Simulation summary

With transition-state theory on ωB97M-V//r²SCAN+rVV10, we obtain for tetrakis(ethylmethylamido)hafnium adsorbed on a-HfO₂ slab with 6.7 surface OH per nm² (1.19 nm² cell, gas at 10 Pa) (remark: not checked against measurements; crowded by its periodic images; includes a rearrangement of the surface; one patch of a glass that a learned potential made) a log10(equilibrium coverage) of the molecularly adsorbed species at 250 °C, as a fraction of sites and with reactions neglected of 0.0.